Crystal  System  Theory  Remark  Result
C dangling bond back-bonded to three Si atoms near the interface of SiO$_{2}$ on the polar faces of 4H-SiC (model 3)  0.8 Å into the 4H-SiC from interface 2, the C face, (000-1), of 4H-SiC against SiO2, total charge +1, reaction: C-H + H in a bond of the channel → bare C + H2  r²SCAN + harmonic transition-state theory  one path at one site in one model; the bonds that change differ from those named; more than one step, with one saddle converged; a lower spin state wasn't relaxed; only H's modes are counted; no tunnelling; the same calculation in HSE06 missed its lab check  k$_{H}$/k$_{D}$ for the forward reaction at 125 °C 5.6; k$_{H}$/k$_{D}$ for the forward reaction at 400 °C 2.5; KIE (k$_{H}$/k$_{D}$) of the reverse reaction at 125 °C 2.2; KIE (k$_{H}$/k$_{D}$) of the reverse reaction at 400 °C 1.8
hydroxylated m-ZrO$_{2}$(001) surface at a bridging OH coverage of 7.5 nm⁻²  band of the bend of OH bonded to two Zr (the 3rd highest in wavenumber of 3 such; 2 modes per cell) at the reacting site before the step O-H* + HfCl4 → O-HfCl3* + HCl, slab model with a cell area of 1.1 nm²  rev-vdW-DF2  not checked against measurements; less sure, as it couples to atoms that were held  IR intensity per cell with the field normal to the surface 45 km/mol